DFT results

When Al4Cu2Zr3 (C2/m) is calculated with r2SCAN, the elastic modulus c46 is 8.4 GPa.